Calculated properties

| compound | space group | functional | result |
|---|---|---|---|
| Li2 Na2 P2 S6 | C2/m | r2SCAN | mean atomic volume 21.2 Å3/atom |
| Ge1 Ta6 Te2 | I4/mmm | PBE | calculated density 12.52 g cm⁻³; atomisation energy per atom 6.58 eV/atom; Fermi-level density of states 0.69 per eV per atom |